Simulation summary

transition-state theory on optB88-vdW//r2SCAN+rVV10 predicts that the reaction [C2H3O2]* + Mo(CO)6 → [C2H3O2]Mo(CO)5* + CO at a full inhibitor layer of acetic acid (bound by AcOH + NH2* → C2H3O2* + NH3; 4.3 per nm²), less one molecule per cell, on amorphous Si3N4 surface with 4.3 NH2 nm⁻² and 4.3 NH nm⁻² (1.16 nm² surface unit cell, gas-phase pressure of 10 Pa) (remark: not checked against measurements; its edge-sharing tetrahedra may be unusually reactive; one patch of a glass that a learned potential made; the slab has a lower form; with estimated vibrations) has a log10 of the net turnover frequency in s⁻¹ at 150 °C, neglecting competing reactions of -5.3, a log10 of the net turnover frequency in s⁻¹ at 250 °C, neglecting competing reactions of -4.3 and a log10 of the net turnover frequency in s⁻¹ at 350 °C, neglecting competing reactions of -3.5. transition-state theory on ωB97M-V//r2SCAN+rVV10 predicts that the reaction Ru(PhEt)(Et-chd·H)* + H2 → RuH(PhEt)(Et-chd·H)* + H* (with that H on an atom that held the fragment) on methylated amorphous SiO2 (a model of SiOCH), with 2.8 Si-CH3 and 1.4 OH per nm², carrying the product of O-H* + Ru(PhEt)(Et-chd) → O-Ru(PhEt)(Et-chd·H)* (1.45 nm² cell, gas at 10 Pa) (remark: not checked against measurements; a by-product's leaving isn't counted; a lower path may exist; a product has no bond to the surface, and might desorb; one patch of a glass that a learned potential made; other bonds change too; the product can fall back, so it assumes a further step that takes 1 s; the slab may have a lower form) has a log10 of the net turnover frequency in s⁻¹ at 150 °C, neglecting competing reactions of -10.8, a log10 of the net turnover frequency in s⁻¹ at 250 °C, neglecting competing reactions of -8.2, a log10 of the net turnover frequency in s⁻¹ at 350 °C, neglecting competing reactions of -6.6 and a log10 of the net turnover frequency in s⁻¹ at 450 °C, neglecting competing reactions of -6.8. transition-state theory on r2SCAN+rVV10 predicts that the reaction O-H* + HfCp2Cl2 → O-Hf(C5H5)Cl2* + CpH (HfCp2Cl2 = dichlorobis(cyclopentadienyl)hafnium) on a-Al2O3 slab with 7.2 surface OH per nm² (1.11 nm² surface unit cell, gas-phase pressure of 10 Pa) (remark: this method missed its lab check on sticking probabilities; one patch of a glass that a learned potential made; the slab has a lower form; with estimated vibrations) has a log10 of the net turnover frequency in s⁻¹ at 150 °C, neglecting competing reactions of 1.9, a log10 of the net turnover frequency in s⁻¹ at 250 °C, neglecting competing reactions of 1.8, a log10 of the net turnover frequency in s⁻¹ at 350 °C, neglecting competing reactions of 1.2 and a log10 of the net turnover frequency in s⁻¹ at 450 °C, neglecting competing reactions of 0.7. transition-state theory on optB88-vdW//r2SCAN+rVV10 predicts that the reaction Ru(EtCp)2 → C14H17Ru* + H* (by C-H scission; Ru(EtCp)2 = bis(ethylcyclopentadienyl)ruthenium) at a full inhibitor layer of pivalic acid (bound by tBuCOOH → C5H9O2* + ½ H2; 3.4 per nm²) on bare Cu(111) (1.48 nm² cell, gas at 10 Pa) (remark: not checked against measurements; an unconfirmed saddle; assumes that the H is carried off; the inhibitors move aside, over an unknown barrier; with estimated vibrations) has a log10 of the net turnover frequency in s⁻¹ at 150 °C, neglecting competing reactions of -19.0, a log10 of the net turnover frequency in s⁻¹ at 250 °C, neglecting competing reactions of -15.5 and a log10 of the net turnover frequency in s⁻¹ at 350 °C, neglecting competing reactions of -13.1. transition-state theory on rev-vdW-DF2//r2SCAN+rVV10 predicts that the reaction [S]* + HfCpCl3 → Cl* + [S]Hf(C5H5)Cl2* (HfCpCl3 = trichloro(cyclopentadienyl)hafnium) at a full inhibitor layer of butanethiol (bound by BuSH → C4H9* + S* + ½ H2; 2.7 per nm²) on clean W(110) surface (1.48 nm² surface unit cell, gas-phase pressure of 10 Pa) (remark: not checked against measurements; an unconfirmed saddle; the product can fall back, so it assumes a further step that takes 1 s; the separated products may be too high; the top may be a constrained point on the way into the layer; with estimated vibrations) has a log10 of the net turnover frequency in s⁻¹ at 150 °C, neglecting competing reactions of -12.8, a log10 of the net turnover frequency in s⁻¹ at 250 °C, neglecting competing reactions of -13.2 and a log10 of the net turnover frequency in s⁻¹ at 350 °C, neglecting competing reactions of -13.4. transition-state theory on optB88-vdW//r2SCAN+rVV10 predicts that the reaction RuCpEt(CO)2 → Ru(C5H5)Et(CO)* + CO* (RuCpEt(CO)2 = dicarbonyl(cyclopentadienyl)(ethyl)ruthenium) at a full inhibitor layer of aniline (bound by aniline → C6H6N* + ½ H2; 1.9 per nm²) on clean Ru(0001) surface (1.57 nm² surface unit cell, gas-phase pressure of 10 Pa) (remark: not checked against measurements; the inhibitors move aside, over an unknown barrier; the product can fall back, so it assumes a further step that takes 1 s; with estimated vibrations) has a log10 of the net turnover frequency in s⁻¹ at 150 °C, neglecting competing reactions of 3.2, a log10 of the net turnover frequency in s⁻¹ at 250 °C, neglecting competing reactions of 1.2 and a log10 of the net turnover frequency in s⁻¹ at 350 °C, neglecting competing reactions of -1.3. transition-state theory on HSE06-D3(BJ)//r2SCAN+rVV10 gives the reaction [C2H3O2]* + HfCp2Me2 → Me* + [C2H3O2]Hf(C5H5)2Me* (HfCp2Me2 = bis(cyclopentadienyl)dimethylhafnium) at a full inhibitor layer of acetic acid (bound by AcOH + OH* → C2H3O2* + H2O; 6.7 per nm²), less one molecule per cell, on amorphous HfO2 with 6.7 OH per nm² (1.19 nm² cell, gas at 10 Pa) (remark: not checked against measurements; an unconfirmed saddle; one patch of a glass that a learned potential made; the product can fall back, so it assumes a further step that takes 1 s; with estimated vibrations) a log10 of the net turnover frequency in s⁻¹ at 150 °C, neglecting competing reactions of -22.6, a log10 of the net turnover frequency in s⁻¹ at 250 °C, neglecting competing reactions of -21.2 and a log10 of the net turnover frequency in s⁻¹ at 350 °C, neglecting competing reactions of -20.3.